First-principles data

[LAK on r2SCAN geometries] amorphous multicomponent oxide with In, Ga and Zn cations in a mole ratio of 2:1:2, Zn atom (bonded to 4 O; 3.85 Å from the defect) at an O vacancy holding one H (charge +1; as H on metal; the missing O was bonded to 2 In and 1 Zn; nearest metals In at 2.0 Å, Zn at 2.1 Å, In at 2.1 Å, Zn at 2.9 Å and Ga at 3.6 Å) (remark: such values missed their lab check; a learned potential made the glass): ⁶⁷Zn quadrupole coupling C_Q (eQV_zz/h) = -18.5 MHz
[HSE06 on r2SCAN geometries] a-InZnO (In:Zn = 1:5), Zn atom (bonded to 4 O; to 5 O without the defect; 2.57 Å from the defect) at an O vacancy (charge +2; the missing O was bonded to 4 Zn; nearest metals Zn at 2.2 Å, Zn at 2.2 Å, Zn at 2.3 Å, Zn at 2.6 Å and In at 2.9 Å) (remark: such values missed their lab check; a learned potential made the glass): ⁶⁷Zn quadrupole coupling C_Q (eQV_zz/h) = 19.6 MHz